First-principles data

BaVF4 [Cmcm]
functional: r2SCAN+U
band-gap shift per unit pressure: 118 meV/GPa
calculated volumetric deformation potential of the energy gap: -5.12 eV
calculated a_V (lowest direct gap): -5.44 eV
logarithmic derivative of the magnetic moment with respect to volume: 0.02
K: 43.3 GPa